Calculated properties

Q: What does r²SCAN+rVV10 give for germanium(II) bromide (P2_1/c)?
A: The mean Bader atomic volume of germanium is 20.3 Å^3 and the mean Bader atomic volume of bromine is 34.5 Å^3.

Task: estimate the r2SCAN result for MgAg4Zn4 (I4/mmm).
Answer: EFG Vzz (Mg) -0.61 ×10²¹ V/m², asymmetry parameter of the electric field gradient at Mg 0.00, modulus of the magnesium nuclear quadrupole coupling e²Qq/h 2.94 MHz, highest ν_NQR(Mg) 0.882 MHz, EFG Vzz (Ag) -1.56 ×10²¹ V/m² and asymmetry parameter of the electric field gradient at Ag 0.72

Task: estimate the r2SCAN result for BaRuGa3 (Pm-3m).
Answer: real relative permittivity (n² − k²) at 633 nm 13 and imaginary part of the dielectric function at 633 nm 14

Task: estimate the r2SCAN result for V2Co9Ni (P4/mmm).
Answer: wavelength of the reflectance dip 500 nm and reflectivity at the dip 61 %

Task: estimate the r2SCAN result for Ca2IrH5 (I4mm).
Answer: splitting of the top two valence bands 2.27 eV

Q: What does r2SCAN give for Sc2MgIn5 (Pbam)?
A: The scandium 3d density of states at the Fermi energy per eV per scandium atom is 0.72, the indium 5s density of states at the Fermi energy per eV per indium atom is 0.056 and the indium 5p density of states at the Fermi energy per eV per indium atom is 0.21.

Task: estimate the r2SCAN result for Hf5S8 (C2/m).
Answer: interband ε2 at 3 eV 4.8 and interband ε2 at 5 eV 5.1

Task: estimate the r2SCAN result for Y3CoCu (C2/m).
Answer: magnetization M 0.00 Bohr magnetons per atom